Calculated properties

Calculations on an In atom (bonded to 5 O at 2.03 to 2.25 Å) in amorphous InGaZnO4 of low density (5.24 g/cm³) (defect-free, quenched sample 7) with r²SCAN (remark: such values missed their lab check, which had only other elements; a learned potential made the glass) yield a ¹¹⁵In nuclear quadrupole coupling constant (C_Q) of -261 MHz and a quadrupolar asymmetry parameter η$_{Q}$ of 0.26.